{"formula": "zincblende BP", "sg": "F-43m", "case": "F_{P}, neutral, F relaxed off-center", "xc": "HSE06 (partly with r2SCAN force constants) + T-matrix and Boltzmann transport", "remark": "the same calculation in r2SCAN missed its lab check; from a small supercell, whose images affect the defect strongly", "threshold defect concentration (lowering the lattice thermal conductivity at 300 K by 10%) [cm⁻³]": 1.3e+18, "threshold defect concentration (lowering the lattice thermal conductivity at 300 K by 50%) [cm⁻³]": 2.3e+19}
{"formula": "β-Si3N4(0001) surface terminated with 6.0 NH2 and 6.0 NH per nm²", "case": "band of the N-H stretch of NH bonded to two Si (the lower in wavenumber of 2 such; one mode per cell) at the reacting site after the step N-H* + Hf(OMe)4 → N-Hf(OMe)3* + MeOH, slab model with a cell area of 1.5 nm²", "xc": "rev-vdW-DF2", "remark": "not checked against measurements; the product may have lower forms", "infrared intensity (per cell, field normal to the surface) [km/mol]": 11}
{"formula": "tetragonal P42/nmc HfO2 with Sm substituting 12.5% of the cation sites and charge-compensating vacancies on 3.12% of the O sites", "case": "zero stress, one Hf28Sm4O62 special quasirandom structure (SQS)", "xc": "r2SCAN", "remark": "not checked against measurements; the tetragonal cell is distorted, and is tetragonal only on average; nearer to cubic than to tetragonal", "mean optical permittivity": 4.66}
{"formula": "wurtzite AlN", "case": "Al_{N}, charge -1, spin 1/2, about Cs symmetry, nucleus: Al with 3 N at 1.89 to 1.90 Å and 1 Al at 2.25 Å, 2.25 Å from the atom with the most spin", "xc": "PBEsol on HSE06 geometries", "quadrupole coupling eQVzz/h of ²⁷Al [MHz]": -6.82, "net spin on the atom (in its Voronoi cell) [electrons]": 0.017}
{"formula": "CuAu-ordered Ga0.5Al0.5As", "sg": "P-4m2", "case": "Ta_{i}, alloy with an ordered atomic arrangement", "xc": "r2SCAN", "distance from the Ta atom to its nearest neighbour, Ga (charge +2) [Å]": 2.64, "distance from the Ta atom to its nearest neighbour, Ga (charge +1) [Å]": 2.56, "distance from the Ta atom to its nearest neighbour, Ga (charge 0) [Å]": 2.52, "distance from the Ta atom to its nearest neighbour, Ga (charge -1) [Å]": 2.51}
{"formula": "polar orthorhombic (Pca21) ZrO2 with In on 6.25% of the cation sites and compensating vacancies on 1.56% of the O sites", "case": "(001)-oriented film, ε = 0% (biaxial), one Zr30In2O63 special quasirandom structure, monodomain, x1 along the long cell axis, x3 along P referenced to fluorite", "xc": "r2SCAN+rVV10", "remark": "not checked against measurements", "elastic constant C44 [GPa]": 82, "elastic constant C55 [GPa]": 79, "elastic constant C66 [GPa]": 112}
{"formula": "amorphous InGaZnO_x (In/Ga/Zn molar ratio 2/2/1)", "case": "O atom (bonded to 1 In, 1 Ga and 1 Zn at 1.87 to 2.19 Å), quenched sample no. 4, free of defects", "xc": "LAK on r2SCAN geometries", "remark": "such values missed their lab check; a learned potential made the glass", "quadrupole coupling C_Q of ¹⁷O [MHz]": 4.03}
{"formula": "Nb", "sg": "Im-3m", "case": "Co on Nb's site", "xc": "RPBE", "remark": "the same calculation in PBEsol missed its lab check", "relaxation volume [Å³]": -8.2, "slope of the formation energy with tensile biaxial strain in the (110) plane [meV/%]": 44, "slope of the formation energy with tensile strain under uniaxial stress along [100] [meV/%]": 25}
{"formula": "Ta", "sg": "Im-3m", "xc": "r2SCAN", "lattice constant a [Å]": 3.3048, "lab value": "a = 3.304 Å"}
{"formula": "free pair of neutral germanium and gold atoms", "case": "lowest-lying state found, taken as positive with the positive pole at Au", "xc": "scalar-relativistic r2SCAN", "dipole moment (1.4 Å apart) [D]": -0.26, "dipole moment (1.5 Å apart) [D]": 0.00, "dipole moment (1.6 Å apart) [D]": 0.17, "dipole moment (1.8 Å apart) [D]": 0.31, "dipole moment (2 Å apart) [D]": 0.22, "dipole moment (2.2 Å apart) [D]": -0.08}
{"formula": "gaseous Al(tBu)2⁺", "case": "singlet, cation of: bis(tert-butyl)aluminium", "xc": "ωB97X-D3(BJ)", "Hirshfeld charge on the Al atom [e]": 0.81, "Hirshfeld charge on each tert-butyl ligand [e]": 0.09}
{"formula": "CH3C(CH2)CH2 adsorbed on the Si-terminated Mo3Si(110) surface", "xc": "optB88-vdW//rev-vdW-DF2", "remark": "the same calculation in rev-vdW-DF2 missed its lab check", "formation energy (against CH4(g) and H2(g)) [eV]": 2.73}
{"formula": "monoclinic ZrO2", "sg": "P21/c", "case": "vacancy on O's site, four-coordinate oxygen site, q = +2, without phonon-carrier scattering, defect density 1 × 10²⁰ cm⁻³, orientational average", "xc": "r2SCAN + T-matrix and Boltzmann transport", "remark": "this method missed its lab check on dopants that give free carriers; the defect's scattering is probably a little low; the host's anharmonic force constants fit less well than usual; a lower structure may have been missed; this charge state may not be the stable one", "lattice thermal conductivity at 300 K (free paths limited by boundaries to 20 nm) [W/(m K)]": 4.50, "lattice thermal conductivity at 300 K (free paths limited by boundaries to 100 nm) [W/(m K)]": 6.37, "lattice thermal conductivity at 300 K (free paths limited by boundaries to 1000 nm) [W/(m K)]": 8.28}
{"formula": "gas-phase dissociative ionization e⁻ + Si(vinyl)F3 → SiF3 + C2H3⁺ + 2 e⁻", "xc": "B2GP-PLYP-D3(BJ)//ωB97X-D3(BJ)", "remark": "not checked against measurements", "thermochemical threshold energy at 0 K [eV]": 13.16}
{"formula": "wz-Al0.67Sc0.33N with a cation-site Ga concentration of 16.7%", "case": "Al24Sc16Ga8N48 SQS (one configuration), (0001) film strained biaxially by -3%, homogeneous +P to -P or reverse switching through the layered hexagonal structure", "xc": "LDA", "remark": "the same calculation in r2SCAN+rVV10 missed its lab check; real films switch at far lower fields", "intrinsic coercive field from the path's steepest slope (forward) [MV/cm]": 34.8, "intrinsic coercive field from the path's steepest slope (backward) [MV/cm]": 35.2}
{"formula": "O impurity at the coincidence interface of (110)-oriented Mo and (0001)-oriented Ti", "case": "most strongly binding interstitial site, one solute atom every 1.05 nm², supercell of 15:14 surface cells, 0.4° in-plane rotation, 1.4% and -0.6% strain on the Ti side", "xc": "r2SCAN", "remark": "not checked against measurements; an idealized interface, with no sites tried inside the Ti; the partner has distorted; a lower, rearranged form isn't counted", "segregation energy from an interstitial site in bulk Mo (negative if bound) [eV]": -4.80}